Calculated properties

gas-phase ligand exchange between MoO2Cl2 and SiF4 to form MoO2ClF and SiClF3 by transition-state theory with Eckart tunneling on ωB97M-V//ωB97X-D3(BJ) (remark: not checked against measurements) => log10 of the bimolecular rate constant in cm³/(molecule·s) at 100 °C (high-pressure limit) -28.7, log10 of the bimolecular rate constant in cm³/(molecule·s) at 200 °C (high-pressure limit) -25.8, log10 of the bimolecular rate constant in cm³/(molecule·s) at 300 °C (high-pressure limit) -23.8, log10 of the bimolecular rate constant in cm³/(molecule·s) at 400 °C (high-pressure limit) -22.4
Cu(iPr-amd) + O → Cu(CH3CH(CH3)NC(CH2)NCH(CH3)CH3) + OH in the gas phase, iPr-amd: N,N'-diisopropylacetamidinate by transition-state theory with Eckart tunneling on r2SCAN-D4//ωB97X-D3(BJ) (remark: not checked against measurements; in ωB97M-V at 300 °C it's limited by collisions, so only an upper bound; overstated, as the saddle lies below the reactants; the pair may be trapped as a complex) => log10 of the bimolecular rate constant in cm³/(molecule·s) at 100 °C (high-pressure limit) -9.2, log10 of the bimolecular rate constant in cm³/(molecule·s) at 200 °C (high-pressure limit) -9.2, log10 of the bimolecular rate constant in cm³/(molecule·s) at 300 °C (high-pressure limit) -9.1, log10 of the bimolecular rate constant in cm³/(molecule·s) at 400 °C (high-pressure limit) -9.1
SiH2IN(CH3)2 + HI → SiHI2N(CH3)2 + H2 (gas-phase protonolysis) by transition-state theory with Eckart tunneling on PBE0-D3(BJ)//ωB97X-D3(BJ) (remark: the same calculation in ωB97M-V missed its lab check on rates) => log10 of the bimolecular rate constant in cm³/(molecule·s) at 100 °C (high-pressure limit) -29.0, log10 of the bimolecular rate constant in cm³/(molecule·s) at 200 °C (high-pressure limit) -25.6, log10 of the bimolecular rate constant in cm³/(molecule·s) at 300 °C (high-pressure limit) -23.3, log10 of the bimolecular rate constant in cm³/(molecule·s) at 400 °C (high-pressure limit) -21.7
gas-phase ligand exchange between SiHCl(CH2CH3)2 and Zn(C2H5)2 to form SiH(CH2CH3)3 and Zn(C2H5)Cl by transition-state theory with Eckart tunneling on r2SCAN-D4//ωB97X-D3(BJ) (remark: not checked against measurements) => log10 of the bimolecular rate constant in cm³/(molecule·s) at 100 °C (high-pressure limit) -29.9, log10 of the bimolecular rate constant in cm³/(molecule·s) at 200 °C (high-pressure limit) -27.1, log10 of the bimolecular rate constant in cm³/(molecule·s) at 300 °C (high-pressure limit) -25.3, log10 of the bimolecular rate constant in cm³/(molecule·s) at 400 °C (high-pressure limit) -23.9
Ga(CH3)2F + HF → Ga(CH3)F2 + CH4 (gas-phase protonolysis) by transition-state theory with Eckart tunneling on PBE0-D3(BJ)//ωB97X-D3(BJ) (remark: the same calculation in ωB97M-V missed its lab check on rates) => log10 of the bimolecular rate constant in cm³/(molecule·s) at 100 °C (high-pressure limit) -16.4, log10 of the bimolecular rate constant in cm³/(molecule·s) at 200 °C (high-pressure limit) -15.7, log10 of the bimolecular rate constant in cm³/(molecule·s) at 300 °C (high-pressure limit) -15.2, log10 of the bimolecular rate constant in cm³/(molecule·s) at 400 °C (high-pressure limit) -14.8
the gas-phase abstraction Al(CH3CH(CH3)O)(CH3)2 + CF3 → Al(CH3CH(CH2)O)(CH3)2 + CHF3 by transition-state theory with Eckart tunneling on r2SCAN-D4//ωB97X-D3(BJ) => log10 of the bimolecular rate constant in cm³/(molecule·s) at 100 °C (high-pressure limit) -16.6, log10 of the bimolecular rate constant in cm³/(molecule·s) at 200 °C (high-pressure limit) -16.4, log10 of the bimolecular rate constant in cm³/(molecule·s) at 300 °C (high-pressure limit) -16.2, log10 of the bimolecular rate constant in cm³/(molecule·s) at 400 °C (high-pressure limit) -16.0
SiH2I2 + CH3SH → SiH2ISCH3 + HI (gas-phase protonolysis) by transition-state theory with Eckart tunneling on ωB97M-V//ωB97X-D3(BJ) (remark: this method missed its lab check on rates; part of the path wasn't followed, so the barrier may be higher) => log10 of the bimolecular rate constant in cm³/(molecule·s) at 100 °C (high-pressure limit) -24.8, log10 of the bimolecular rate constant in cm³/(molecule·s) at 200 °C (high-pressure limit) -22.6, log10 of the bimolecular rate constant in cm³/(molecule·s) at 300 °C (high-pressure limit) -21.1, log10 of the bimolecular rate constant in cm³/(molecule·s) at 400 °C (high-pressure limit) -20.1
the gas-phase ligand exchange NbHCl4 + SiH4 → NbH2Cl3 + SiH3Cl by transition-state theory with Eckart tunneling on CCSD(T)//ωB97X-D3(BJ) (remark: not checked against measurements; its basis overbinds saddles with such heavy atoms, so the barrier is probably too low) => log10 of the bimolecular rate constant in cm³/(molecule·s) at 100 °C (high-pressure limit) -25.5, log10 of the bimolecular rate constant in cm³/(molecule·s) at 200 °C (high-pressure limit) -23.0, log10 of the bimolecular rate constant in cm³/(molecule·s) at 300 °C (high-pressure limit) -21.3, log10 of the bimolecular rate constant in cm³/(molecule·s) at 400 °C (high-pressure limit) -20.1
gas-phase abstraction SiH(N(CH3)2)3 + CH3 → SiH(N(CH2)(CH3))(N(CH3)2)2 + CH4 by transition-state theory with Eckart tunneling on r2SCAN-D4//ωB97X-D3(BJ) => log10 of the bimolecular rate constant in cm³/(molecule·s) at 100 °C (high-pressure limit) -15.2, log10 of the bimolecular rate constant in cm³/(molecule·s) at 200 °C (high-pressure limit) -14.8, log10 of the bimolecular rate constant in cm³/(molecule·s) at 300 °C (high-pressure limit) -14.5, log10 of the bimolecular rate constant in cm³/(molecule·s) at 400 °C (high-pressure limit) -14.3
Ir(Me-amd)(CO)2(g) + NH2(g) → Ir(CH3NC(CH3)NCH2)(CO)2(g) + NH3(g), Me-amd: N,N'-dimethylacetamidinate by transition-state theory with Eckart tunneling on r2SCAN-D4//ωB97X-D3(BJ) (remark: not checked against measurements; overstated, as the saddle lies below the reactants) => log10 of the bimolecular rate constant in cm³/(molecule·s) at 100 °C (high-pressure limit) -9.8, log10 of the bimolecular rate constant in cm³/(molecule·s) at 200 °C (high-pressure limit) -10.7, log10 of the bimolecular rate constant in cm³/(molecule·s) at 300 °C (high-pressure limit) -11.3, log10 of the bimolecular rate constant in cm³/(molecule·s) at 400 °C (high-pressure limit) -11.7
gas-phase ligand exchange between IrCl(CO)3 and SiH2I2 to form IrI(CO)3 and SiH2ClI by transition-state theory with Eckart tunneling on ωB97M-V//ωB97X-D3(BJ) (remark: not checked against measurements) => log10 of the bimolecular rate constant in cm³/(molecule·s) at 100 °C (high-pressure limit) -23.5, log10 of the bimolecular rate constant in cm³/(molecule·s) at 200 °C (high-pressure limit) -21.8, log10 of the bimolecular rate constant in cm³/(molecule·s) at 300 °C (high-pressure limit) -20.7, log10 of the bimolecular rate constant in cm³/(molecule·s) at 400 °C (high-pressure limit) -20.0
bimolecular oxidative-addition reaction between IrH(PF3)3(g) and CH4(g) producing IrH2(CH3)(PF3)3(g) by transition-state theory with Eckart tunneling on ωB97M-V//ωB97X-D3(BJ) (remark: this method missed its lab check on rates; may be far slower at low pressure) => log10 of the bimolecular rate constant in cm³/(molecule·s) at 100 °C (high-pressure limit) -20.1, log10 of the bimolecular rate constant in cm³/(molecule·s) at 200 °C (high-pressure limit) -18.7, log10 of the bimolecular rate constant in cm³/(molecule·s) at 300 °C (high-pressure limit) -17.7, log10 of the bimolecular rate constant in cm³/(molecule·s) at 400 °C (high-pressure limit) -17.0
gas-phase ligand exchange between BBr3 and SiCl4 to form BBr2Cl and SiBrCl3 by transition-state theory with Eckart tunneling on PW6B95-D3(BJ)//ωB97X-D3(BJ) (remark: not checked against measurements) => log10 of the bimolecular rate constant in cm³/(molecule·s) at 100 °C (high-pressure limit) -33.0, log10 of the bimolecular rate constant in cm³/(molecule·s) at 200 °C (high-pressure limit) -29.2, log10 of the bimolecular rate constant in cm³/(molecule·s) at 300 °C (high-pressure limit) -26.6, log10 of the bimolecular rate constant in cm³/(molecule·s) at 400 °C (high-pressure limit) -24.8
gas-phase oxidative addition Ru(C2H5)Cp(CO) + HBr → RuH(C2H5)CpBr(CO) by transition-state theory with Eckart tunneling on ωB97M-V//ωB97X-D3(BJ) (remark: this method missed its lab check on rates; may be far slower at low pressure) => log10 of the bimolecular rate constant in cm³/(molecule·s) at 100 °C (high-pressure limit) -16.5, log10 of the bimolecular rate constant in cm³/(molecule·s) at 200 °C (high-pressure limit) -15.7, log10 of the bimolecular rate constant in cm³/(molecule·s) at 300 °C (high-pressure limit) -15.1, log10 of the bimolecular rate constant in cm³/(molecule·s) at 400 °C (high-pressure limit) -14.7
the gas-phase abstraction RhCl(CO)2 + GeH3 → Rh(CO)2 + GeH3Cl by transition-state theory with Eckart tunneling on PW6B95-D3(BJ)//ωB97X-D3(BJ) (remark: not checked against measurements; in ωB97M-V at 300 °C it's limited by collisions, so only an upper bound; overstated, as the saddle lies below the reactants) => log10 of the bimolecular rate constant in cm³/(molecule·s) at 100 °C (high-pressure limit) -9.5, log10 of the bimolecular rate constant in cm³/(molecule·s) at 200 °C (high-pressure limit) -9.5, log10 of the bimolecular rate constant in cm³/(molecule·s) at 300 °C (high-pressure limit) -9.4, log10 of the bimolecular rate constant in cm³/(molecule·s) at 400 °C (high-pressure limit) -9.4
gas-phase ligand exchange between ZrF4 and SiH2I2 to form ZrF3I and SiH2FI by transition-state theory with Eckart tunneling on r2SCAN-D4//ωB97X-D3(BJ) (remark: not checked against measurements) => log10 of the bimolecular rate constant in cm³/(molecule·s) at 100 °C (high-pressure limit) -19.7, log10 of the bimolecular rate constant in cm³/(molecule·s) at 200 °C (high-pressure limit) -18.6, log10 of the bimolecular rate constant in cm³/(molecule·s) at 300 °C (high-pressure limit) -17.9, log10 of the bimolecular rate constant in cm³/(molecule·s) at 400 °C (high-pressure limit) -17.3